## intermetallic WPd$_3$Cu$_2$ (P4/mmm), (110) surface plane, 7.8 Å film
r2SCAN+SOC results
remark: doubtful
density of states within about 0.2 eV of the Fermi level: 0.671 states/eV per atom

## intermetallic Hf$_3$Co$_2$CuAu$_2$ (Ama2)
r2SCAN results
formation energy: -0.4 eV/atom

## hafnium sulfide (Hf$_2$S) (P$\bar{3}$m1), (11$\bar{2}$0) surface plane, 6.8 Å film
HISS+SOC results
remark: doubtful: it includes the strain energy of another functional's geometry
surface energy: 2.0 J/m2

## calcium phosphide (CaP) (P$\bar{6}$2m)
r2SCAN+D4 results
median energy of the optical transitions: 4.425 eV

## cesium iron gallium fluoride (CsFeGaF$_6$) (P312), neutral Ga$_\text{i}$ center, 27-atom cell
HSE06 results
calculated gap between filled and empty levels: 0.000 eV
net spin moment of the cell: 13 μB
largest spin moment on one atom: 3.746 μB

## wurtzstannite Cu$_2$ZnSiSe$_4$, Ni$_\text{Cu}$ center, 1 in 8
HSE06 results
lattice constant a: 7.763 Å
lattice constant b: 6.834 Å
lattice constant c: 6.491 Å
mean distance from the doped site to its 4 nearest neighbours: 2.424 Å
change in volume per atom: -0.041 %

## zinc titanium oxide (ZnTiO$_3$) (Cmc2$_1$)
r2SCAN results
formation energy: -2.6 eV/atom
lab value: ZnTiO3 (R-3): formation enthalpy -309.1 kcal/mol (298 K)

## zirconium nitride (Zr$_4$N$_5$), (100) thin film, about 11 Å thick, with O for the outermost N
PBEsol results
work function: 1.7 eV